Simulation summary

1. gaseous SbH2(vinyl), name: dihydrido(vinyl)antimony: PBE0-D3(BJ)//ωB97X-D3(BJ) (remark: not checked against measurements; the ion is at best metastable) adiabatic electron affinity (AEA) -0.41 eV, vertical photodetachment energy of the anion 0.61 eV
2. gaseous BH, name: boron monohydride: r2SCAN-D4//ωB97X-D3(BJ) (remark: not checked against measurements; more diffuse functions might bind the anion more) adiabatic electron affinity (AEA) 0.53 eV, vertical photodetachment energy of the anion 0.51 eV
3. gaseous GeMe2(OCH2CF3), name: dimethyl(2,2,2-trifluoroethoxo)germanium: ωB97M-V//ωB97X-D3(BJ) (remark: not checked against measurements) adiabatic electron affinity (AEA) 1.97 eV
4. gaseous CuCl(NCMe), name: (acetonitrile)chlorocopper: PBE0-D3(BJ)//ωB97X-D3(BJ) (remark: not checked against measurements) adiabatic electron affinity (AEA) 0.49 eV, vertical photodetachment energy of the anion 1.58 eV
5. gaseous SiMeF, name: fluoro(methyl)silicon: CCSD(T)//ωB97X-D3(BJ) adiabatic electron affinity (AEA) 0.36 eV
6. gaseous Cu(acac)(NCMe), name: (acetonitrile)(acetylacetonato)copper: B2GP-PLYP-D3(BJ)//ωB97X-D3(BJ) (remark: not checked against measurements; the ion is at best metastable; a dipole-bound anion wouldn't show in this basis) adiabatic electron affinity (AEA) -0.14 eV
7. gaseous RuOF3, name: trifluorooxoruthenium: ωB97M-V//ωB97X-D3(BJ) (remark: not checked against measurements; a ground state's spin is unsure) adiabatic electron affinity (AEA) 3.70 eV, vertical photodetachment energy of the anion 4.09 eV
8. gaseous TeCl3, name: tellurium trichloride: r2SCAN-D4//ωB97X-D3(BJ) (remark: this method's mean absolute error is over its lab check's limit) adiabatic electron affinity (AEA) 3.57 eV